r2SCANh gives Fr2KBiH2F4 [I4/mmm] a theoretical minimum direct band gap of 3.485 eV.
r²SCAN predicts that Au<sub>5</sub>RhCr<sub>2</sub> [I4/mmm] has a lowest q = 0 optical phonon frequency ν<sub>opt</sub> (minus sign if imaginary) of 60.86 cm^-1.